Calculated properties

Calculations on a regular Si-O bond near the interface of HfO2/nitrided SiO2 on Si(001) (1.4 Å into the amorphous SiO2 from interface 2, the first interface of SiO2 with HfO2, total charge 0, reaction: Si-O + H2 → Si-H + H-O) with r2SCAN + transition-state theory with a kT/h prefactor (remark: one path at one site in one model; an end point may not be fully relaxed; the path dips below its start; the reactants have a lower arrangement; not checked against measurements) yield a log10 of the zero-point-corrected forward rate per second (at 125 °C) of -14.4 and a log10 of the zero-point-corrected forward rate per second (at 400 °C) of -3.0. Calculations on B on S's site in zinc-blende ZnS (space group F-43m) with DD-RSH-CAM (remark: this charge state isn't settled) yield a distance from the B atom to its nearest neighbour, S (charge +3) of 1.84 Å, a displacement of the B atom from the lattice site (charge +3) of 2.29 Å, a distance from the B atom to its nearest neighbour, Zn (charge 0) of 2.22 Å, a displacement of the B atom from the lattice site (charge 0) of 0.01 Å, a distance from the B atom to its nearest neighbour, Zn (charge -1) of 2.08 Å and a displacement of the B atom from the lattice site (charge -1) of 0.09 Å. Calculations on the gas-phase reaction LaCp2F → LaCp2 + F with a collision-limit estimate on ωB97M-V//PBE0-D3(BJ) (remark: not checked against measurements) yield a log10 of an upper bound on the high-pressure rate constant in s⁻¹ (200 °C) of -56.2, a log10 of an upper bound on the high-pressure rate constant in s⁻¹ (300 °C) of -43.4 and a log10 of an upper bound on the high-pressure rate constant in s⁻¹ (400 °C) of -34.4. With harmonic transition-state theory on rev-vdW-DF2, we obtain for the reaction Al(N(CH3)2)2(Me-amd)* → Al(N(CH3)2)(Me-amd)* + N(CH3)2* on Al-terminated NiAl(100) (Me-amd: N,N'-dimethylacetamidinate) (remark: this method missed its lab check on barriers; the barrier may be far too high, as the path may not begin at the reactant's lowest pose; no saddle, as the path falls straight to the products) a log10 of the forward rate constant in s⁻¹ (200 °C) of 4.9, a log10 of the forward rate constant in s⁻¹ (300 °C) of 6.3, a log10 of the forward rate constant in s⁻¹ (400 °C) of 7.3, a log10 of the backward rate constant in s⁻¹ (300 °C, per site at unit coverages) of 5.2 and a log10 of the reaction probability per collision from the gas (300 °C) of 0.0.